Simulation summary

With r²SCAN molecular dynamics, we obtain for the recoil ejection of HfF4 from the surface of m-HfO₂(1̄11) (bare, then O exchanged for 2 F, 5.3/nm²) (kick along the outward normal to the group HfF4 as a whole with ligands that it shared with its neighbours, which has 3 Hf-O, 1 Hf-F and 4 F-Hf bonds to the surface and whose Hf lies 1.86 Å below the highest atom, 1.31 nm² cell at 0 K, one trajectory after a recoil of 15.76 eV, the departing fragment being the kicked atoms with any ligands that hung on them, less any that have broken away) (remark: may be off, as the trajectory didn't conserve energy well) a departing fragment's kinetic energy normal to the surface at 15.62 fs of 13.52 eV, a departing fragment's kinetic energy normal to the surface at 34.13 fs of 9.79 eV, a departing fragment's kinetic energy normal to the surface at 52.71 fs of 6.97 eV, a departing fragment's kinetic energy normal to the surface at 76.64 fs of 4.81 eV, a departing fragment's kinetic energy normal to the surface at 103.64 fs of 3.99 eV and a departing fragment's kinetic energy normal to the surface at 133.47 fs of 3.72 eV.
Calculations on the recoil ejection of SiBr from the surface of Si(100)(2×1) with H–Si–Si–H dimers after replacement of H by Br to a coverage of 0.8 × 10¹⁴ atoms/cm² (kick along the outward normal to the group SiBr as a whole, which has 3 Si-Si bonds to the surface and whose Si lies 2.08 Å below the highest atom, 1.18 nm² cell at 0 K, one trajectory after a recoil of 19.06 eV, the departing fragment being the kicked atoms with any ligands that hung on them, less any that have broken away) with r²SCAN molecular dynamics yield a departing fragment's kinetic energy normal to the surface at 9.02 fs of 18.09 eV, a departing fragment's kinetic energy normal to the surface at 18.4 fs of 15.97 eV, a departing fragment's kinetic energy normal to the surface at 28.01 fs of 13.76 eV, a departing fragment's kinetic energy normal to the surface at 37.96 fs of 12.43 eV, a departing fragment's kinetic energy normal to the surface at 50 fs of 11.25 eV and a departing fragment's kinetic energy normal to the surface at 60.77 fs of 10.41 eV.
With r²SCAN molecular dynamics, we obtain for the recoil ejection of Br from the surface of initially clean Al(110) with 8.9 Br atoms added per nm² (kick along the outward normal to the Br atom, which has 1 Br-Al bond to the surface and is outermost, 0.90 nm² cell at 0 K, one trajectory after a recoil of 2.707 eV, the departing fragment being the kicked atoms with any ligands that hung on them, less any that have broken away) a departing fragment's kinetic energy normal to the surface at 22.74 fs of 2.18 eV, a departing fragment's kinetic energy normal to the surface at 46.12 fs of 1.31 eV, a departing fragment's kinetic energy normal to the surface at 81.18 fs of 0.58 eV and a departing fragment's kinetic energy normal to the surface at 357.78 fs of 0.22 eV.
With r²SCAN molecular dynamics, we obtain for the recoil ejection of AlF from the surface of fluorinated α-Al2O3(0001), with 5.1 terminal F and 5.1 bridging F per nm² (kick along the outward normal to the group AlF as a whole with ligands that it shared with its neighbours, which has 5 Al-O and 2 F-Al bonds to the surface and whose Al lies 3.24 Å below the highest atom, 1.37 nm² cell at 0 K, one trajectory after a recoil of 33.07 eV, the departing fragment being the kicked atoms with any ligands that hung on them, less any that have broken away) a departing fragment's kinetic energy normal to the surface at 124.87 fs of 1.00 eV and a departing fragment's kinetic energy normal to the surface at 152.17 fs of 0.47 eV.